We ran r²SCAN on tetragonal Au$_5$GaSn (#123) (remark: elastically unstable) and found that its crystal density is 14.6 g/cm³. We ran r2SCAN+U on monoclinic Co$_8$O$_2$(TeO$_6$)(AsO$_4$)$_2$ (#14) and found that its crystal density is 5.49 g/cm³.